Calculated properties

osmium monosilicide (OsSi) (P213), using the FeSi cell parameters
functional: PBE
mean distance to the nearest neighbour: 2.310 Å
mean distance from the Os site to its 13 nearest neighbours: 2.545 Å